Simulation summary

As measured, TaTe2 (monoclinic, C2/m) has a density of 9.16 g/cm³. PBE+D3(BJ) gives TaTe2 (tantalum(IV) telluride) (P63/mmc, #194) a density of 9.638 g/cm³, a mean distance to the nearest neighbour of 2.782 Å, a lattice constant a of 3.637 Å, a lattice constant c of 13.12 Å and a mean distance from the Te site to its 3 nearest neighbours of 2.782 Å.
DFT (LDA) gives Zr3TiO8 (Amm2, #38) a mean electron mass of 1.12 m_e.
MACE-MPA-0 (machine-learned potential) gives Hf2MoSi6 (I4/mmm, #139) a lowest optical phonon at the zone centre (negative if imaginary) of 76.30 cm⁻¹.
PBE+D3(BJ) predicts that Mg2ZnCl6 (C2/m, #12) (-1% biaxial strain in the (001) plane) has a static permittivity of 6.3.
r2SCAN+rVV10 gives CoPt2Ni (Cm, #8) a density of states within about 0.2 eV of the Fermi level of 0.906 states/eV per atom, a mean Fermi velocity of 3.353 10⁵ m/s, a spin polarisation near the Fermi level of -67.24 % and a largest spin moment on one atom of 2.085 μB.
DFT (r2SCAN) gives Sc2GeHfO7 (Cm) a hole mass (harmonic mean over directions) of 3.230 m_e.
DFT (r2SCAN) gives Ca3ZrSn2O9 (Cmmm, #65) a calculated band gap of 3.55 eV.
DFT-PBEsol predicts that SrAl2HfO6 (P4/mmm) has an elastic constant C33 of 385.2 GPa, an elastic constant C44 of 147.4 GPa, a Poisson's ratio (Hill average) of 0.223, a longitudinal speed of sound in a polycrystal of 7.559 km/s, a transverse speed of sound in a polycrystal of 4.513 km/s and an elastic Debye temperature of 691.4 K.
DFT-PBEsol gives ScZrRu3Ni3 (P-4m2, #115) (+1.6% uniaxial strain along [110]) a volume of 13.7 Å³/atom.
DFT (LDA) gives Ag2CuSn (Pmn21, #31) (+0.8% biaxial strain in the (100) plane) a density of states within about 0.2 eV of the Fermi level of 0.272 states/eV per atom.
r2SCAN+D3(BJ) gives alpha-quartz silicon(IV) oxide (P3121, #152) (remark: doubtful: it includes the strain energy of another functional's geometry) an energy relative to the P41212 structure of -14.16 meV/atom.
In the lab, unstrained TiFe (CsCl type, Pm-3m) shows a band gap of 0 eV (a metal, no gap). DFT-PBEsol predicts that CsCl-type TiFe (+2.4% biaxial strain in the (001) plane) has a calculated band gap of 0.00 eV.
In experiments on HfO2 (phase not stated), the formation enthalpy is -1136 kJ/mol. DFT-PBEsol predicts that rutile HfO2 (P42/mnm) has an energy of formation of -3.63 eV/atom.
DFT-PBE predicts that cubic indium monoarsenide (F-43m, #216) (+1% uniaxial strain along [111]) has a lowest optical phonon at the zone centre (negative if imaginary) of 198.6 cm⁻¹.
CHGNet 0.3.0+D3(BJ) (machine-learned potential) predicts that Si3GeN4SeO (P1, #1) (-1.5% biaxial strain in the (100) plane) has a volume of 12.9 Å³/atom.
DFT-PBE predicts that Ho5Pr3CoCd3 (P63mc, #186) has an energy of formation of -0.20 eV/atom.